Calculated properties

compound & space group & system & method & remark & result \\
\hline
alpha-aluminum oxide & R-3c & Ge-F pair (Ge_Al–F_O), charge +1, spin 1/2, about C1 symmetry, nucleus: O with 3 Al at 1.86 to 1.96 Å and 1 Ge at 1.91 Å, 1.91 Å from the atom with the most spin & DD-PBE0 on HSE06 geometries & this charge is never the stable one; the sign means little, as η is near 1 & quadrupole coupling eQVzz/h of ¹⁷O -3.07 MHz \\
dissociation of Mo(PF3)4* into Mo(PF3)3* and PF3* on Mo/N-terminated β-Mo2N(001) & - & - & harmonic transition-state theory on rev-vdW-DF2 & this method missed its lab check on barriers & log10 of the forward rate constant in s⁻¹ (200 °C) 12.6; log10 of the forward rate constant in s⁻¹ (300 °C) 12.7; log10 of the forward rate constant in s⁻¹ (400 °C) 12.8; log10 of the backward rate constant in s⁻¹ (300 °C, per site at unit coverages) 10.9 \\
Mo-substituted α-Ga2O3 (R-3c) ([Mo] = 2.6×10²¹ cm⁻³, 6.25% of Ga sites) & - & without spin-orbit coupling, periodic arrangement of neutral dopant atoms, undoped bulk r2SCAN cell dimensions & LAK on r2SCAN geometries & not checked against measurements; one dopant per cell can't show mixed charge states & number of free carriers per dopant in the host's bands 0.00 \\
aqueous [WOF(OH)3]⁻ & - & trigonal bipyramidal, doublet & ωB97M-V/SMD//B3LYP-D4 with 12 explicit outer waters & - & total intrinsic atomic orbital charge on the outer waters -0.28 e \\
amorphous indium gallium zinc oxide with an atomic ratio of In:Ga:Zn = 1:2:1 & - & O atom (bonded to 2 Ga and 1 Zn; 2.72 Å from the defect) at interstitial H (charge +1; as a hydroxyl; nearest metals Zn at 2.4 Å, Ga at 2.4 Å, In at 2.6 Å, In at 2.6 Å and In at 2.7 Å) & HSE06 on r2SCAN geometries & such values missed their lab check; a learned potential made the glass & quadrupole coupling C_Q of ¹⁷O 4.76 MHz \\
AlN (aluminum nitride) & - & N-Sc pair (N_i–Sc_Al), charge -1, atom: Al with 5 N at 1.88 to 1.93 Å, 1.9 Å from the defect & r2SCAN & - & Bader charge of Al (ground state) 2.42 e; change in the Bader charge of Al (from the perfect crystal) 0.02 e \\
the first transition state in the aqueous cleavage of the Ti-O bond of Ti(OH)2F-OTi(OH)3 (a cluster model of TiO2) by HF & - & 3 further explicit waters, etchant at 1 mol/L, a path on which the metal first binds the new group; at this point: Ti-F forms & B3LYP-D4/C-PCM & - & Ti-O distance (bond to the leaving group) 1.799 Å; magnitude of the imaginary frequency 133 cm-1; Ti-F distance (forming bond) 2.740 Å; angle between the forming bond and the bond to the leaving group 81 degrees \\
amorphous InGaZnO4 & - & O atom (bonded to 2 In, 1 Ga and 1 Zn; 2.99 Å from the defect) at an O vacancy with one H 4.0 Å away (charge -1; as H on metal; the missing O was bonded to 1 In, 1 Ga and 1 Zn; the metals nearest to the vacant site are Ga at 1.4 Å, In at 1.7 Å, Zn at 2.2 Å, Zn at 3.3 Å and In at 3.5 Å) & r2SCAN & such values missed their lab check; a learned potential made the glass; metals trap two of the electrons, and in HSE06 such forms are almost never as stable as charge +1 & quadrupole coupling C_Q of ¹⁷O -1.38 MHz; field-gradient asymmetry η 0.38 \\
gaseous Ti(vinyl)(NMe2)3 & - & name: tris(dimethylamido)(vinyl)titanium & binary-encounter-Bethe (BEB) theory on G0W0 levels//ωB97X-D3(BJ) & not checked against measurements & total electron-impact ionization cross section at 10 eV 1.09 Å²; total electron-impact ionization cross section at 12 eV 2.92 Å²; total electron-impact ionization cross section at 15 eV 6.55 Å²; total electron-impact ionization cross section at 20 eV 14.6 Å²; total electron-impact ionization cross section at 30 eV 25.9 Å²; total electron-impact ionization cross section at 50 eV 34.8 Å² \\
Be atom inserted into amorphous W64B20N16 & - & starting positions at the largest voids, after relaxation, mean over sites & r2SCAN & a learned potential made the glass & magnetic moment of Be (at rest) 0 μB; distance from Be to its nearest atom (at rest) 1.70 Å \\
an extra Y atom in amorphous TiSi & - & relaxed from the largest voids, mean over sites & RPBE on r2SCAN geometries & not checked against measurements; a learned potential made the glass & solution energy (against bulk Y) 0.06 eV \\
gaseous MgH(OiPr) & - & name: hydrido(isopropoxo)magnesium & G0W0@ωB97X-D3(BJ)//ωB97X-D3(BJ) & - & binding energy of occupied level 1 (counted from the highest, with levels of like energy grouped) 9.7 eV \\
Ge (germanium) & - & H-Bi pair (H_i–Bi_Ge), at the measured lattice, charge 0, C3v symmetry, atom: the defect's H, with 1 Ge as neighbours & r2SCAN & the cell may be too small & single-atom (Einstein) wavenumber (stiffest axis, with all other atoms held) 1809 cm-1; single-atom (Einstein) wavenumber (middle axis, with all other atoms held) 743 cm-1; single-atom (Einstein) wavenumber (softest axis, with all other atoms held) 742 cm-1 \\
gas-phase dissociative ionization e⁻ + MoO2(NH2)(iPr-amd) → MoO(NH2)(iPr-amd) + O⁺ + 2 e⁻ & - & iPr-amd: N,N'-diisopropylacetamidinato & r2SCAN-D4//ωB97X-D3(BJ) & not checked against measurements & thermochemical threshold energy at 0 K 19.88 eV \\
reaction RuCp2* → Ru(Cp)* + (Cp)* on Al-terminated RuAl(100) precovered with 6.2 CH3 per nm² & - & 1.61 nm² of surface per periodic cell & optB88-vdW//rev-vdW-DF2 & the same calculation in rev-vdW-DF2 missed its lab check on clean surfaces' barriers; the saddle has no imaginary mode on a rigid slab; a lower path may have been missed; DFT didn't follow the whole path & activation barrier from the adsorbed reactant 2.23 eV; energy of the transition state relative to the gas-phase reactant 1.41 eV \\
baddeleyite-type hafnia & - & interstitial F atom (F_i), q = -1, without phonon-carrier scattering, orientational average & HSE06 (partly with r2SCAN force constants) + T-matrix and Boltzmann transport & the same calculation in r2SCAN missed its lab check on dopants that give free carriers; the defect's scattering is probably a little low; the host's anharmonic force constants fit less well than usual & threshold defect concentration (lowering the lattice thermal conductivity at 300 K by 10%) 4.3e+19 cm⁻³; threshold defect concentration (lowering the lattice thermal conductivity at 300 K by 50%) 7e+20 cm⁻³ \\
Ta3N5 glass & - & reaction Ta-N + HCl → Ta-Cl + H-N of one molecule with one Ta-N bond, one representative 2.04 Å bond, the attacked tantalum having 5 N neighbours and the leaving N having 4 Ta neighbours at 97°, 98° and 140° from the bond, in the reacted configuration & r2SCAN+rVV10 & a learned potential made the glass; other bonds change too; the molecule splits at another bond first; the attacked bond doesn't fully break & distance from the attacked Ta to the leaving N 2.10 Å; distance from the attacked Ta to the molecule's Cl 2.50 Å; distance from the molecule's Cl to the transferred H 3.67 Å; distance from the leaving N to the transferred H 1.05 Å \\
amorphous ternary oxide containing indium and zinc in a mole ratio of 1 to 2 & - & O atom (neighbours Zn at 1.90 Å (which has 2 O), Zn at 2.00 Å (4 O), Zn at 2.07 Å (4 O), In at 2.12 Å (5 O); 2.78 Å from the defect) at an O vacancy holding one H (charge 0; as H on metal; the missing O was bonded to 1 In and 3 Zn; nearest metals Zn at 2.0 Å, Zn at 2.3 Å, Zn at 2.3 Å, In at 2.4 Å and Zn at 2.7 Å) & r2SCAN & a learned potential made the glass; it may ionize in a larger cell; this form is never the stable one in HSE06 & net s spin on the atom (in its PAW sphere) 0.008 electrons; net p spin on the atom (in its PAW sphere) 0.071 electrons \\
La2Si2O7 glass & - & reaction Si-O + CH3OH → Si-OCH3 + H-O of one molecule with one Si-O bond, at a representative 1.64 Å Si–O bond, with the attacked Si coordinated by 4 O, and the leaving O by 1 Si and 2 La at 95° and 118° to that bond & r2SCAN+rVV10 & this method missed its lab check on reaction energies; a learned potential made the glass; other bonds change too; the search is unsure in glasses with a metal; the molecule splits at another bond first & reaction energy (from the free gas and the empty glass, negative if favourable) 1.73 eV \\
NH2/NH-terminated a-Si3N4 (4.3 NH2 nm⁻², 4.3 NH nm⁻²) & - & etch step (*N)2(*NH)SiF + HCl(g) → (*N)2SiClF···*NH2 (HCl adding across the Si-N back bond (to *NH)), reacting Si with initial Si–F 1.61 Å and Si–N 1.70, 1.78 and 1.82 Å, 1.16 nm² supercell & RPBE//r2SCAN+rVV10 & not checked against measurements; a proton is already shared or passed in the adsorbed state; one patch of a glass that a learned potential made; one site of one small amorphous model; the surface is metastable, as it has a lower form & adsorption energy before reaction (negative if bound) -0.61 eV \\
gas-phase dissociation BMe2(tBu)⁺ → BMe2 + tBu⁺ & - & - & ωB97M-V//ωB97X-D3(BJ) & not checked against measurements & dissociation energy at 0 K 1.94 eV \\
Al(N(CH3)2)3 adsorbed on Al/Ni-terminated NiAl(110) precovered with 3.0 (EtCp) per nm² & - & 1.64 nm² of surface per periodic cell & rev-vdW-DF2 & it may split as it lands & Al-N bond length within the adsorbate 1.79 Å; C-N bond length within the adsorbate 1.45 Å \\
bare Cu(100) & - & ordered monolayer of the thiol C7H8S (R-SH → RS* + ½ H2, R = benzyl), 5.26 molecules per nm², 2 per cell & r2SCAN+rVV10 on rev-vdW-DF2 geometries & not checked against measurements & work function of the uncoated surface 4.66 eV \\
first intermediate in the aqueous cleavage of the Si-O bond of SiF3-OZr(OH)3 (a cluster model of a silicate of Zr) by HF2⁻ & - & 3 further explicit waters, etchant at 1 mol/L, associative path; at this point: adduct & B3LYP-D4/C-PCM & - & Si-O distance (bond to the leaving group) 1.626 Å \\